First-principles data

r2SCAN run on Sn2GeSi4C3 (Cm) (remark: doubtful: the cell and its end members may not have kept one structure) finished: mixing energy relative to Sn3Si4C3 and Ge3Si4C3 in the Cm structure = 1.912 meV/atom